Task: estimate the ωB97M-V//r²SCAN+rVV10 result for the reaction H* + H* → H2(g) (recombinative desorption; both atoms leave one Si atom) with both atoms from the first of two neighbouring top atoms that aren't dimerised (SiH-H and SiH-H) on biaxially strained H-covered Si(001)-(2×1), ε = −1.5% (lateral cell area of 2.29 nm²) (remark: r2SCAN+rVV10 missed its lab check on barriers; a higher saddle may lie on the way).
Answer: energy barrier 2.14 eV and reverse barrier height with respect to the products in their adsorbed state 0.36 eV

Q: What does ωB97M-V//r²SCAN+rVV10 give for the reaction O-H* + Ru(EtCp)2 → O-Ru(EtCp)* + EtCpH (Ru(EtCp)2 = bis(ethylcyclopentadienyl)ruthenium) on a-Ta2O5 slab with 4.7 surface OH per nm² (slab cell with a surface area of 1.27 nm²) (remark: r2SCAN+rVV10 missed its lab check on barriers; one patch of a glass that a learned potential made; the slab has a lower form)?
A: The ΔE‡ (from the adsorbed state) is 1.73 eV and the ETS relative to the separated reactants is 0.24 eV.